Simulation summary

F/Au(100) (single adatom) | r2SCAN+rVV10 | distance to the nearest Au atom (at its lowest site): 2.20 Å | height above the clean surface's outermost atom (at its lowest site): 1.50 Å | Bader charge (at its lowest site): -0.65 e | magnitude of its Hirshfeld spin moment (at its lowest site): 0.00 μB